{"compound": "potassium chromite (KCrO2)", "space_group": "C2/m", "method": "rSCAN", "remark": "doubtful", "hole effective mass (harmonic mean over directions) [mₑ]": 2.994}
{"compound": "Al5CuMoW", "space_group": "P4/mmm", "system": "(001) biaxial strain, ε_∥ = +1.6%, ε_⊥ = 0", "method": "PW91", "energy difference ΔE with respect to the unstrained lattice [meV atom⁻¹]": 8.710, "mean biaxial stress (tension positive) [GPa]": 5.690}